Calculated properties

DFT-HSE06 run on indium gallium zinc oxide (InGaZnO₄) (space group P2/m), substitutional Re on the Ga site, cation-ordered structure, total magnetic moment 1 μB for q = +3 and 2 μB for q = +2 (remark: such values missed their lab check) finished: free-to-bound emission linewidth at 0 K (electron capture in charge state +3) = 0.51 eV